Computed values

Ga2In2PAs3 in Cm by PET-OMat-S (machine-learned potential) -> volume 26.0 Å^3/atom
Ag3Cu3Sn2 in Pm by RPBE -> volume 18.0 Å^3/atom